Computed values

compound	space group	method	result
manganese iron silicide (Mn3Fe2Si3)	P6_3/mcm	r²SCAN	modulus of rigidity (G) 90 GPa; Young's modulus 228 GPa
platinum tin telluride (Pt6SnTe)	I4mm	r²SCAN	modulus of rigidity (G) 32 GPa; Young's modulus 92 GPa
B2TeO6	P-1	r²SCAN+D4	modulus of rigidity (G) 40 GPa; Young's modulus 95 GPa
rhodium iridium selenide (Rh5IrSe8)	P2	r²SCAN	modulus of rigidity (G) 62 GPa
rubidium platinum iridium selenide (RbPt2IrSe6)	C2/m	r²SCAN+rVV10	modulus of rigidity (G) 24 GPa; Young's modulus 63 GPa
ZnSc4Hf(AsO4)6	Imm2	r²SCAN	modulus of rigidity (G) 73 GPa; Young's modulus 190 GPa
Ir-Ga compound Ir2Ga	P2/m	r²SCAN	modulus of rigidity (G) 125 GPa; Young's modulus 326 GPa
Ti-Os-Bi compound Ti3Os2Bi2	I4/mmm	r²SCAN	modulus of rigidity (G) 34 GPa; Young's modulus 86 GPa
Hf-Ni-Pd compound Hf6NiPd	Pm-3	r²SCAN	modulus of rigidity (G) 21 GPa; Young's modulus 60 GPa
cesium gallium sulfide (Cs7Ga9S16)	P2	r²SCAN+rVV10	modulus of rigidity (G) 8 GPa; Young's modulus 21 GPa
rubidium scandium telluride (RbSc3Te5)	C2/m	r²SCAN+rVV10	modulus of rigidity (G) 20 GPa; Young's modulus 49 GPa
Ir-Pd-Cu-Ga compound IrPd4Cu9Ga2	Cmmm	r²SCAN	modulus of rigidity (G) 55 GPa; Young's modulus 150 GPa
Hf-Ta-Co compound HfTa3Co2	Fmm2	r²SCAN	modulus of rigidity (G) 62 GPa; Young's modulus 168 GPa
palladium aluminum telluride (Pd2AlTe)	P4/nmm	r²SCAN	modulus of rigidity (G) 19 GPa; Young's modulus 49 GPa
Pd-Cu-Ag compound Pd2CuAg	Fm-3m	r²SCAN	modulus of rigidity (G) 27 GPa; Young's modulus 78 GPa
Ta-Nb-Cu-Al compound TaNbCu2Al2	Amm2	r²SCAN	modulus of rigidity (G) 107 GPa; Young's modulus 267 GPa